| formula | case | theory | remark | result |
|---|---|---|---|---|
| the gas-phase dissociative ionization e⁻ + Co(PF3)2 → Co(PF3) + PF3⁺ + 2 e⁻ | - | B2GP-PLYP-D3(BJ)//ωB97X-D3(BJ) | not checked against measurements; the double hybrid and the other functionals disagree; spin-contaminated; an electronic state is unsure | thermochemical threshold energy at 0 K 11.34 eV |
| reaction Ru(EtCp)* + O* → Ru(cyclo[C(CH2CH2)CHCHCHCH])* + OH* on Ru(10-11) | - | harmonic transition-state theory on rev-vdW-DF2 | this method missed its lab check on barriers | log10 of the forward rate constant in s⁻¹ (200 °C, per site at unit coverages) -2.9; log10 of the forward rate constant in s⁻¹ (300 °C, per site at unit coverages) -0.3; log10 of the forward rate constant in s⁻¹ (400 °C, per site at unit coverages) 1.5; log10 of the backward rate constant in s⁻¹ (300 °C, per site at unit coverages) 3.1 |
| amorphous HfO2 on amorphous In3GaZn2O8 | In atom (bonded to 4 O at 2.06 to 2.20 Å and 1 N at 2.20 Å; bonded to the added N; 3.1 Å into the amorphous In3GaZn2O8 from the interface) at N on O's site with added H (charge 0; 2.4 Å into the amorphous In3GaZn2O8 from the interface) in a stack | r2SCAN ΔSCF on HSE06 geometries | atoms' shifts narrowly missed their lab check; one small model of the interface; a lower structure may be missing | core-level In 3d binding-energy shift (relative to the same atom without the defect) -0.15 eV |
| hydroxylated monoclinic ZrO2(-111) with 4.5 bridging OH nm⁻² | reaction O-H* + hexyne → O-(hexyne·H)* (hexyne = 3-hexyne), surface cell area 1.33 nm², p = 10 Pa | transition-state theory on r2SCAN+rVV10 | this method missed its lab check on sticking probabilities; a lower path may exist | Arrhenius activation energy of the reaction from the adsorbed state (250 °C) 1.10 eV; log10 of the prefactor of the reaction from the adsorbed state in s⁻¹ (250 °C) 11.9; log10 of the rate constant of the reaction from the adsorbed state in s⁻¹ (250 °C) 1.3; log10 of the reverse rate constant in s⁻¹ (250 °C) -0.5; log10 of the forward rate per site in s⁻¹, ignoring the reverse reaction (250 °C) -4.5 |
| wurtzite GaN with La on 8.33% of the cation sites | (0001) film at +3% biaxial strain, one quasi-random Ga44La4N48 cell | DFT-LDA | not checked against measurements | lattice constant a 3.319 Å; lattice constant c 5.112 Å |
| β-Si3N4(0001) slab carrying 6.0 OH and 6.0 NH surface groups per nm² | reaction O-H* + HfCp(OMe)3 → O-Hf(OMe)3* + CpH (HfCp(OMe)3 = (cyclopentadienyl)trimethoxohafnium), 1.50 nm² surface unit cell | r2SCAN+rVV10 | this method missed its lab check on barriers; a higher saddle may lie on the way; the slab has a lower form | activation barrier (from the adsorbed state) 1.08 eV; transition-state energy (relative to the separated reactants) -0.18 eV |
| splitting of the adsorbed amidinate complex Al(N(CH3)2)(Me-amd) into Al(Me-amd) and N(CH3)2 adsorbates on Al3Sc(111) terminated by aluminum and scandium | Me-amd: N,N'-dimethylacetamidinate | optB88-vdW//rev-vdW-DF2 | the same calculation in rev-vdW-DF2 missed its lab check | activation barrier from the adsorbed reactant 1.19 eV |
| reaction Ni(CH2CHCH2)(Cp)* → Ni(Cp)* + CH2CHCH2* on Ni(111) | - | r2SCAN+rVV10//rev-vdW-DF2 | this method puts whole depositions too far uphill | reaction energy (each species adsorbed separately) -1.71 eV |
| amorphous ternary oxide containing gallium and zinc in a mole ratio of 1 to 2 | O atom (bonded to 2 Ga and 1 Zn; to 2 Ga and 2 Zn without the defect; 2.45 Å from the defect) at an O vacancy holding one H (charge +1; as H on metal; the missing O was bonded to 1 Ga and 3 Zn; nearest metals Ga at 1.8 Å, Zn at 1.9 Å, Zn at 2.4 Å, Zn at 3.0 Å and Zn at 3.2 Å) | r2SCAN meta-GGA | such values missed their lab check; a learned potential made the glass | quadrupole coupling C_Q of ¹⁷O 5.49 MHz; field-gradient asymmetry η 0.46 |
| In-Ga-Zn oxide (amorphous, 3:1:2 metal atomic ratio) | O atom (bonded to 4 In; 3.04 Å from the defect) at an O vacancy (charge 0; the missing O was bonded to 3 In and 1 Zn; nearest metals Zn at 1.6 Å, In at 1.9 Å, In at 2.5 Å, In at 2.9 Å and In at 3.1 Å) | LAK on r2SCAN geometries | such values missed their lab check; a learned potential made the glass; it may ionize in a larger cell | quadrupole coupling C_Q of ¹⁷O -3.11 MHz |
| C segregated at the fcc Rh Σ5 (210)[001] symmetric tilt GB | solute coverage of 1.24 nm⁻² | RPBE | the same calculation in r2SCAN missed its lab check | segregation energy from its most stable site in bulk Rh (negative if bound) (most stable site) -0.89 eV |
| In-Ga-Zn oxide (amorphous, 2:3:1 metal atomic ratio) | In atom (neighbours O at 2.12, 2.13, 2.15, 2.21 and 2.24 Å; nearest metal Ga at 3.05 Å; 2.33 Å from the defect) at an O vacancy (charge +1; the missing O was bonded to 2 In and 2 Ga; nearest metals Ga at 1.9 Å, In at 2.3 Å, Ga at 2.5 Å, In at 2.8 Å and In at 3.6 Å) | HSE06 on r2SCAN geometries | a learned potential made the glass; it may ionize in a larger cell; this form is never the stable one in HSE06 | net s spin on the atom (in its PAW sphere) 0.012 electrons; net p spin on the atom (in its PAW sphere) 0.009 electrons; net d spin on the atom (in its PAW sphere) 0.005 electrons |
| non-crystalline InGaZnO4 | O atom (bonded to 2 In, 1 Ga and 1 Zn; 3.99 Å from the defect) at interstitial H (charge -1; as a hydroxyl; nearest metals Zn at 2.2 Å, Ga at 2.2 Å, Ga at 2.6 Å, Zn at 2.8 Å and In at 3.1 Å) | HSE06 on r2SCAN geometries | such values missed their lab check; a learned potential made the glass; metals trap two of the electrons, and in HSE06 such forms are almost never as stable as charge +1; includes a lasting rearrangement of the glass | quadrupole coupling C_Q of ¹⁷O 3.52 MHz |
| In_i in a-Si:H ([H] = 10 at.%) | ground-state site in each structural model, averaged over models | PBEsol on r2SCAN geometries | not checked against measurements; a learned potential made the glass; this method may prefer other sites; charge or spin leaves the guest in some cells; inside a band | transition level above valence band (+3/+1) -0.29 eV |
| amorphous Ga2O3 | Ga atom (bonded to 4 O; to 5 O without the defect; 3.52 Å from the defect) at an O vacancy (charge 0; the missing O was bonded to 2 Ga; nearest metals Ga at 1.3 Å, Ga at 1.6 Å, Ga at 3.0 Å, Ga at 3.5 Å and Ga at 3.7 Å) | r2SCAN meta-GGA | not checked against measurements; a learned potential made the glass; includes a lasting rearrangement of the glass; with the core hole its sign may differ | initial-state Ga 1s binding-energy shift (relative to its element's mean in the defect-free film) -0.26 eV; initial-state Ga 1s binding-energy shift (relative to the same atom without the defect) -0.26 eV |
| substitutional Au on the W site in freestanding 2H-WSe2 monolayer | - | dielectric-dependent range-separated hybrid r2SCAN | such values missed their lab check | transition level above valence band (+1/0) 0.72 eV; transition level below conduction band (+1/0) 1.86 eV; transition level relative to the vacuum level (+1/0) -5.05 eV; transition level above valence band (0/-1) 1.62 eV; transition level below conduction band (0/-1) 0.95 eV; transition level relative to the vacuum level (0/-1) -4.14 eV |